melt-quenched amorphous InGaZnO4 (quench rate 3 K/ps), O atom (neighbours Ga at 1.83 Å (which has 4 O), Zn at 1.91 Å (5 O), In at 2.14 Å (5 O)), no defects, quench #1, broadening = 1 eV, energy calibrated to expt. ZnO peak by LAK with a full core hole on r2SCAN geometries (remark: such values missed their lab check; a learned potential made the glass) => onset of the O K-edge absorption (where the cross-section reaches 0.25 Mb) 532.22 eV, centroid of the O K-edge absorption (over 528 to 548 eV) 538.62 eV, peak energy of the O K-edge absorption (the only peak) 534.0 eV